First-principles data

Formula	Symmetry	Theory	Formation energy [eV per atom]
cubic GaB3N4	P-43m, #215	PET-OMAD-S (machine-learned potential)	-0.87